First-principles data

Calculations on one W atom on free-standing graphene with a divacancy (where it lands, in a periodic sheet of 70 atoms) with r2SCAN+rVV10 yield an E_vac − E_F on the atom's side of 4.07 eV.

Calculations on single Re atom on unsupported graphene with a six-carbon pore, one hexagon in size, whose 6 pore-edge atoms are substituted by O (as adsorbed, periodic sheet model with 66 atoms) with r2SCAN+rVV10 yield an E_vac − E_F on the atom's side of 3.99 eV.